## 4H-CSi [P6₃mc, no. 186], manganese replacing silicon, 4H structure, k site of the Si sublattice, defect charge -2, 5 unpaired spins
DFT (r2SCAN) results
nearest-neighbor Mn–C distance (4 C atoms): 2.06 Å
stretching force constant between manganese and each of its 4 nearest carbon atoms: 7.9 eV/Å²